Computed values

GGA-PBEsol predicts that Ca1 Ga1 O6 Sr1 Ta1 (I-4, tetragonal) (remark: doubtful: the cell and its end members may not have kept one structure) has an alloy formation enthalpy from the I4/m parent compounds Sr2GaTaO6 and Ca2GaTaO6 of 4.674 meV/atom.